Simulation summary

[DFT-HSE06] tetragonal Mo7V (P4/mmm, #123), substitutional Ta impurity at the vanadium site, site fraction 1/4: density of states N(E) averaged over approximately EF ± 0.4 eV = 0.402 states/eV per atom
[DFT-PBEsol] rhombohedral AuCMn2(11-20) surface (R-3m, #166), 5.8 Å thin film: γ_surf = 2.16 J/m^2
[DFT-HSE06] W5Ag2 (C2/m), (110) surface, 8.7 Å film: calculated energy gap = 0.00 eV
[DFT-r2SCAN] V3B2 (P4/mbm), As substituting for V (12-fold site), 1 in 18: a = 5.700 Å, unit cell dimension c = 3.013 Å, mean dopant-site bond length (CN = 12) = 2.534 Å, ΔV/V (per-atom volumes) = 0.197 %